| Formula | System | Functional | Remark | Result |
|---|---|---|---|---|
| amorphous 4:1:1 indium-gallium-zinc oxide | 12 O atoms (those within 4 Å of the defect) at an O vacancy holding one H (charge +1; as H on metal; the missing O was bonded to 3 In and 1 Ga; nearest metals In at 2.2 Å, In at 2.3 Å, Zn at 2.8 Å, In at 2.8 Å and Ga at 3.3 Å) | DFT (r2SCAN) | not checked against measurements; a learned potential made the glass; without the cell's charged background, about 0.2 eV higher per unit of positive charge | mean initial-state ΔEB(O 1s) relative to the same atoms with no defect 0.04 eV |
| HfO2 on the In-terminated (001) face of InP | model's 2 In atoms bonded to four O and one P in the InP in a stack | PBEsol on HSE06 geometries | atoms' shifts narrowly missed their lab check; one small model of the interface | average In 3d binding-energy shift in the initial-state approximation, referenced to the mean of the indium atoms inside the InP -0.50 eV; lowest value of the initial-state In 3d core-level shift (CLS) with the mean line inside the InP set to zero -0.63 eV; maximum In 3d BE shift in the initial-state approximation, referenced to the mean BE inside the InP -0.37 eV |
| the reaction Al(CH3)Cl2* → AlCl2* + CH3* on Mo(111) | - | rev-vdW-DF2 | - | length of the breaking Al-C bond in the transition state 2.63 Å; ν‡ (magnitude of the imaginary frequency, fixed slab) 62 cm⁻¹; net adsorbate charge at the transition state from Bader analysis -0.65 e; ZPE(TS) − ZPE(reactant state) -0.04 eV |
| clean (0001) facet of Ru | reaction RuCp2 → C10H9Ru* + H* (by C-H scission; RuCp2 = bis(cyclopentadienyl)ruthenium) at a full inhibitor layer of aniline (bound by aniline → C6H6N* + ½ H2; 1.9 per nm²), simulation cell cross-section 1.57 nm² | r2SCAN+rVV10 | - | atoms-in-molecules (AIM) charge of the reacting Ru atom at the transition state 0.07 e; atoms-in-molecules (AIM) charge of the reacting C atom at the transition state -0.25 e; atoms-in-molecules (AIM) charge of the reacting H atom at the transition state 0.01 e |